Calculated properties

We ran HSE on interstitial H near the interface of Al2O3 on In0.5Ga0.5As(110) (8.0 Å into the In0.5Ga0.5As from interface 2, the lower (110) face of In0.5Ga0.5As against Al2O3, bonded to 1 As at charge +1, bonded to 1 Ga at charge -1) (remark: one site in one model; one charge is only metastable; this method missed its lab check) and found that its vertical charge transition level above the In0.5Ga0.5As VBM (charge 0 → +1) is 0.69 eV, its Franck-Condon relaxation energy in charge state +1 after the vertical transition from 0 is 0.39 eV and its mass-weighted distortion ΔQ (+1/0) is 3.4 amu^½ Å.
When an As vacancy near the interface of pseudomorphic In0.5Al0.5As on In0.5Ga0.5As(001) (3.7 Å into the In0.5Ga0.5As from interface 1, at a site bonded to 2 Ga + 2 In) is calculated with HSE (remark: one site in one model; one charge is only metastable; the defect moves or rebonds away from this site; not converged with the cell's size; this method missed its lab check), the vertical charge transition level above the In0.5Ga0.5As VBM (charge -2 → -3) is 1.23 eV, the Franck-Condon relaxation energy in charge state -3 after the vertical transition from -2 is 0.24 eV, the vertical charge transition level above the In0.5Ga0.5As VBM (charge -3 → -2) is 0.77 eV, the Franck-Condon relaxation energy in charge state -2 after the vertical transition from -3 is 0.22 eV and the mass-weighted distortion ΔQ (-2/-3) is 5.6 amu^½ Å.